With G₀W₀@HSE06, we obtain for Sb3Se2 in C2/m (start: HSE06) a least direct gap by G0W0 from HSE06 of 0.64 eV and an excess of the least direct gap over the band gap by G0W0 from HSE06 of 0.14 eV.

Calculations on Be4Pd2Se5S in #115 (start: HSE06) with G₀W₀@HSE06 yield a least direct gap by G0W0 from HSE06 of 1.97 eV and an excess of the least direct gap over the band gap by G0W0 from HSE06 of 0.00 eV.